Calculations on an In atom (bonded to 5 O; 3.19 Å from the defect) at an O vacancy (charge +2; the missing O was bonded to 4 In; nearest metals In at 2.3 Å, In at 2.3 Å, In at 2.5 Å, In at 3.0 Å and In at 3.2 Å) in non-crystalline In-Ga oxide of metal composition In:Ga = 3:1 with r2SCAN (remark: such values missed their lab check, which had only other elements; a learned potential made the glass; includes a lasting rearrangement of the glass; the sign means little, as η is near 1) yield a ¹¹⁵In nuclear quadrupole coupling constant (C_Q) of 201 MHz and an electric field gradient asymmetry parameter of 0.95.

Calculations on the gas-phase reaction Sr(OEt)2 → SrH(OEt) + MeCHO with ωB97M-V//PBE0-D3(BJ) (remark: not checked against measurements) yield a 298 K reaction enthalpy of 216.3 kJ/mol, a reaction Gibbs energy, Δ_rG, at T = 298 K and p = 1 bar of 167 kJ/mol, a reaction Gibbs energy, Δ_rG, at T = 500 K and p = 1 bar of 131 kJ/mol and a reaction Gibbs energy, Δ_rG, at T = 700 K and p = 1 bar of 95 kJ/mol.

Calculations on the P21/c monoclinic phase of HfO2 with Ca dopants at 6.25% of cation sites and charge-neutralizing O vacancies at 3.12% of sites (fully relaxed, single Hf30Ca2O62 SQS) with HSE06 (remark: not checked against measurements) yield a shortest pseudocubic lattice parameter of 5.150 angstrom, a second-longest pseudocubic lattice parameter of 5.177 angstrom and a maximum pseudocubic lattice parameter of 5.320 angstrom.

Calculations on Mn on Al's site in alpha-Al2O3 (R-3c) (charge +1, 3 unpaired electrons) with HSE06 yield a smallest eigenvalue of the on-site force-constant matrix of Mn of 33.0 eV/Å², an intermediate principal value of the onsite force-constant tensor Φ_ii of the manganese atom of 34.7 eV/Å² and a Mn self-force constant along the stiffest principal axis of 34.7 eV/Å².

With r2SCAN+rVV10, we obtain for a shorted capacitor of tetragonal (P42/nmc) Hf0.5Zr0.5O2 (100) between Ti-ended TiN(111) electrodes (8 cation planes thick, ordered alloy, clamped to the polar phase's lattice, pseudocubic indices, fourfold axis in the plane along the polar phase's long axis, rock-salt TiN strained to fit the film, abrupt single-domain model, at the wider of its two interfaces) (remark: not checked against measurements) an interfacial O–Ti contact density (O in the film, Ti in the electrode) of 22.7 per nm², a minimum d(O–Ti) across the interface (film O, electrode Ti) of 2.09 angstrom, an average O–Ti contact length (O in the film, Ti in the electrode) of 2.19 angstrom, an interfacial Zr–Ti contact density (Zr in the film, Ti in the electrode) of 12.6 per nm², a minimum d(Zr–Ti) across the interface (film Zr, electrode Ti) of 2.88 angstrom and an average Zr–Ti contact length (Zr in the film, Ti in the electrode) of 3.30 angstrom.

Calculations on the CH3NCH_ads → CH3NC_ads + H_ads step on the Ru/Si-terminated surface of CsCl-type RuSi(110) with harmonic transition-state theory on r2SCAN+rVV10//rev-vdW-DF2 (remark: the same calculation in rev-vdW-DF2 missed its lab check on barriers) yield a log10 of the rate constant of the forward reaction in s⁻¹ at 200 °C of 4.5, a log10 of the rate constant of the forward reaction in s⁻¹ at 300 °C of 6.0, a log10 of the rate constant of the forward reaction in s⁻¹ at 400 °C of 7.0 and a log10 of the reverse rate coefficient in s⁻¹ per surface site at 300 °C, for unit coverages of the reacting species of 3.7.

Calculations on a C atom (bonded to 3 H and Hf) of intact adsorbed Hf(MeCp)2Me(OMe) on dried a-SiO2 with strained, exposed Si atoms and 1.4 free OH groups per nm² (surface coverage 0.69 nm⁻²) with HSE06 ΔSCF on r2SCAN+rVV10 geometries (remark: not checked against measurements; one small patch, and a learned potential made the glass; the surface is metastable, as it has a lower form) yield a core-level C 1s binding-energy shift (relative to C bonded to 3 H and Hf in gaseous Hf(MeCp)2Me(OMe)) of -0.01 eV.

With optB88-vdW//r2SCAN+rVV10, we obtain for MoOCl4 adsorbed on a full inhibitor layer of acetic acid (bound by AcOH → C2H3O* + O* + ½ H2; 3.9 per nm²) on bare Mo(110) surface (lateral cell area: 1.54 nm²) (remark: not checked against measurements) a molecular adsorption energy (negative if bound) of -1.81 eV.

Calculations on an O atom (bonded to 1 In, 1 Ga and 1 Zn; 2.95 Å from the defect) at interstitial H (charge -1; as H on metal; nearest metals Ga at 1.5 Å, Zn at 2.7 Å, Ga at 2.8 Å, Ga at 3.0 Å and In at 3.0 Å) in low-density amorphous InGaZnO4 (5.24 g/cm³) with HSE06 on r2SCAN geometries (remark: such values missed their lab check; a learned potential made the glass; usually not the lowest form at this charge) yield a ¹⁷O quadrupolar coupling constant C_Q of 4.81 MHz.

Calculations on an isolated neutral Si–Sb atom pair (energies in the center-of-mass system, collision at zero impact parameter, lowest state found) with scalar-relativistic ωB97M-V (remark: not checked against measurements; the basis may hold a barely bound electron too tightly) yield a distance of closest approach r_0 at E = 3000 eV of 0.3734 angstrom.

Calculations on the first transition state in the aqueous cleavage of the Si-N bond of SiH(NH2)2-NHSiH3 (a cluster model of hydrogen-rich nitride or polysilazane) by acid hydrolysis with H3O⁺ (3 further explicit waters, etchant at 1 mol/L, associative path; at this point: Si-O forms) with ωB97M-V/SMD//B3LYP-D4 yield a Wiberg bond index of the Si–N bond to the leaving group of 0.84, a partial charge on the central Si from IAO population analysis of 1.51 e, a charge of the departing N atom in the intrinsic atomic orbital basis of -1.18 e and a Wiberg index of the developing Si···O bond of 0.11.

Calculations on the MnP-type RhSi(011) slab with one Cu-for-Si substitution 2.6 Å from its Si-terminated surface (unit cell with b < a < c) with rev-vdW-DF2 yield a height of Cu relative to the top atomic plane of the clean surface of -2.51 angstrom, a Cu displacement from the ideal lattice site of 0.09 angstrom, a Cu–Rh nearest-neighbour distance of 2.50 angstrom, a Cu–Si nearest-neighbour distance of 2.54 angstrom, a q_Bader(Cu) of 0.09 e and a maximum relaxation distance of any host atom of 0.24 angstrom.